Calculated properties

crystal  functional  remark  result
Sn$_{24.6}$Al$_{10.5}$O$_{64.9}$ glass  r2SCAN+rVV10  a learned potential made the glass  density ρ 5.814 g/cc; Young's modulus E 149 GPa; average cation coordination number 5.60; mean bond length 2.010 angstrom; per-atom formation energy -2.12 eV per atom
Hf$_{17.2}$Ba$_{11.9}$Zr$_{8.2}$O$_{62.7}$ glass  r2SCAN+rVV10  a learned potential made the glass  density ρ 6.964 g/cc; Young's modulus E 88.5 GPa; average cation coordination number 6.53; mean bond length 2.352 angstrom; per-atom formation energy -3.59 eV per atom
non-crystalline cobalt-niobium-boron (60 at.% Co, 14 at.% Nb and 26 at.% B)  r2SCAN meta-GGA  a learned potential made the glass  density ρ 8.228 g/cc; average coordination number 11.8; mean bond length 2.433 angstrom; per-atom formation energy -0.0699 eV per atom
Hf$_{32.1}$Mg$_{8}$O$_{35.3}$N$_{24.6}$ glass  r2SCAN+rVV10  a learned potential made the glass  density ρ 8.981 g/cc; Young's modulus E 156 GPa; average cation coordination number 5.65; mean bond length 2.120 angstrom; per-atom formation energy -2.75 eV per atom
amorphous Hf91Si9 oxynitride with 22% N  r2SCAN+rVV10  a learned potential made the glass  density ρ 9.122 g/cc; Young's modulus E 147 GPa; average cation coordination number 6.03; mean bond length 2.097 angstrom; per-atom formation energy -3.17 eV per atom
amorphous Si76Al17Zr7 oxide  r2SCAN+rVV10  a learned potential made the glass  density ρ 2.468 g/cc; Young's modulus E 67.7 GPa; average cation coordination number 4.03; mean bond length 1.671 angstrom; per-atom formation energy -3.01 eV per atom
SbSe glass  r2SCAN+rVV10  a learned potential made the glass  density ρ 5.417 g/cc; Young's modulus E 21.7 GPa; average coordination number 2.64; per-atom formation energy -0.127 eV per atom
amorphous In69Zn31 oxide  r2SCAN+rVV10  a learned potential made the glass  density ρ 6.632 g/cc; Young's modulus E 108 GPa; average cation coordination number 5.26; mean bond length 2.122 angstrom; per-atom formation energy -1.71 eV per atom
Si$_{19.8}$Y$_{14.4}$B$_{1.8}$O$_{64}$ glass  r2SCAN+rVV10  a learned potential made the glass  density ρ 3.538 g/cc; Young's modulus E 84.4 GPa; average cation coordination number 4.93; mean bond length 1.974 angstrom; per-atom formation energy -3.31 eV per atom
amorphous La63Hf21Zr16 oxide  r2SCAN+rVV10  a learned potential made the glass  density ρ 6.753 g/cc; Young's modulus E 99.1 GPa; average cation coordination number 6.54; mean bond length 2.354 angstrom; per-atom formation energy -3.73 eV per atom
Zr$_{22.1}$La$_{13.5}$O$_{64.4}$ glass  r2SCAN+rVV10  a learned potential made the glass  density ρ 5.711 g/cc; Young's modulus E 110 GPa; average cation coordination number 6.53; mean bond length 2.276 angstrom; per-atom formation energy -3.71 eV per atom
germanium-arsenic-tellurium-sulfur glass (37 at.% Ge, 22 at.% As, 16 at.% Te and 25 at.% S)  r2SCAN+rVV10  a learned potential made the glass  density ρ 4.488 g/cc; Young's modulus E 31.1 GPa; average coordination number 2.95; mean bond length 2.467 angstrom; per-atom formation energy -0.0408 eV per atom
nickel-tungsten-nitrogen glass (59 at.% Ni, 10 at.% W and 31 at.% N)  r2SCAN meta-GGA  a learned potential made the glass  density ρ 8.694 g/cc; average coordination number 8.96; mean bond length 2.373 angstrom; per-atom formation energy 0.0855 eV per atom
Si$_{40.2}$O$_{18.5}$N$_{41.3}$ glass  r2SCAN+rVV10  a learned potential made the glass  density ρ 2.831 g/cc; Young's modulus E 193 GPa; average cation coordination number 4.00; mean bond length 1.714 angstrom; per-atom formation energy -1.56 eV per atom
Hf$_{29.5}$Nb$_{3.3}$O$_{67.2}$ glass  r2SCAN+rVV10  a learned potential made the glass  density ρ 9.154 g/cc; Young's modulus E 146 GPa; average cation coordination number 6.49; mean bond length 2.101 angstrom; per-atom formation energy -3.64 eV per atom
Si$_{15.8}$Zn$_{10.9}$Ge$_{6.4}$Al$_{4.5}$O$_{62.3}$ glass  r2SCAN+rVV10  a learned potential made the glass  density ρ 3.410 g/cc; Young's modulus E 65.1 GPa; average cation coordination number 4.11; mean bond length 1.780 angstrom; per-atom formation energy -2.44 eV per atom
Ta$_{20.7}$Hf$_{6.7}$Sc$_{3}$O$_{69.6}$ glass  r2SCAN+rVV10  a learned potential made the glass  density ρ 7.888 g/cc; Young's modulus E 116 GPa; average cation coordination number 5.96; mean bond length 2.020 angstrom; per-atom formation energy -3.23 eV per atom
amorphous As24Ge21.5Se54.5  a learned potential  -  density ρ 4.194 g/cc; atomic density 32.96 atoms/nm³; average coordination number 2.685
Al$_{20}$Mg$_{9.6}$P$_{8.8}$O$_{61.6}$ glass  r2SCAN+rVV10  a learned potential made the glass  density ρ 2.918 g/cc; Young's modulus E 109 GPa; average cation coordination number 4.51; mean bond length 1.813 angstrom; per-atom formation energy -2.97 eV per atom
amorphous Si37B34Y29 oxide  r2SCAN+rVV10  a learned potential made the glass  density ρ 3.260 g/cc; Young's modulus E 72.7 GPa; average cation coordination number 4.53; mean bond length 1.874 angstrom; per-atom formation energy -3.09 eV per atom
Al$_{26}$Zr$_{7.9}$Ti$_{3.8}$O$_{62.3}$ glass  r2SCAN+rVV10  a learned potential made the glass  density ρ 3.873 g/cc; Young's modulus E 152 GPa; average cation coordination number 5.15; mean bond length 1.913 angstrom; per-atom formation energy -3.33 eV per atom
amorphous Ge28Ga17Se55  r2SCAN+rVV10  a learned potential made the glass  density ρ 4.754 g/cc; Young's modulus E 31.9 GPa; average coordination number 3.05; mean bond length 2.476 angstrom; per-atom formation energy -0.329 eV per atom
amorphous Al71Nb29 oxide  r2SCAN+rVV10  a learned potential made the glass  density ρ 3.836 g/cc; Young's modulus E 141 GPa; average cation coordination number 5.02; mean bond length 1.877 angstrom; per-atom formation energy -3.08 eV per atom
germanium-arsenic-tellurium glass (21 at.% Ge, 24 at.% As and 55 at.% Te)  r2SCAN+rVV10  a learned potential made the glass  density ρ 5.323 g/cc; Young's modulus E 22.8 GPa; average coordination number 2.67; mean bond length 2.623 angstrom; per-atom formation energy 0.0719 eV per atom
germanium-antimony-tellurium-selenium glass (23 at.% Ge, 23 at.% Sb, 25 at.% Te and 29 at.% Se)  r2SCAN+rVV10  a learned potential made the glass  density ρ 5.312 g/cc; Young's modulus E 22.0 GPa; average coordination number 2.77; mean bond length 2.654 angstrom; per-atom formation energy -0.0632 eV per atom
Si$_{27.4}$Y$_{4.1}$Al$_{3.7}$Mg$_{2.2}$O$_{50}$N$_{12.5}$ glass  r2SCAN+rVV10  a learned potential made the glass  density ρ 3.020 g/cc; Young's modulus E 113 GPa; average cation coordination number 4.33; mean bond length 1.809 angstrom; per-atom formation energy -2.65 eV per atom
Sn$_{19.5}$In$_{9.4}$Si$_{4.2}$Hf$_{1.7}$O$_{65.1}$ glass  r2SCAN+rVV10  a learned potential made the glass  density ρ 6.361 g/cc; Young's modulus E 113 GPa; average cation coordination number 5.63; mean bond length 2.058 angstrom; per-atom formation energy -1.99 eV per atom
Al$_{20.4}$Hf$_{13}$Zr$_{5.9}$O$_{45.5}$N$_{15.2}$ glass  r2SCAN+rVV10  a learned potential made the glass  density ρ 6.040 g/cc; Young's modulus E 160 GPa; average cation coordination number 5.13; mean bond length 1.993 angstrom; per-atom formation energy -2.93 eV per atom
Zr$_{24.3}$Ti$_{5.7}$Hf$_{3.3}$O$_{66.7}$ glass  r2SCAN+rVV10  a learned potential made the glass  density ρ 5.782 g/cc; Young's modulus E 150 GPa; average cation coordination number 6.54; mean bond length 2.111 angstrom; per-atom formation energy -3.62 eV per atom
Ti$_{28.3}$Hf$_{5}$O$_{66.7}$ glass  r2SCAN+rVV10  a learned potential made the glass  density ρ 4.767 g/cc; Young's modulus E 123 GPa; average cation coordination number 5.71; mean bond length 1.968 angstrom; per-atom formation energy -3.36 eV per atom
amorphous Si28Sr26Al23Zr23 oxide  r2SCAN+rVV10  a learned potential made the glass  density ρ 3.795 g/cc; Young's modulus E 81.5 GPa; average cation coordination number 5.35; mean bond length 2.128 angstrom; per-atom formation energy -3.31 eV per atom
amorphous Ta oxide  r2SCAN+rVV10  a learned potential made the glass  density ρ 7.724 g/cc; Young's modulus E 103 GPa; average cation coordination number 5.79; mean bond length 1.964 angstrom; per-atom formation energy -3.03 eV per atom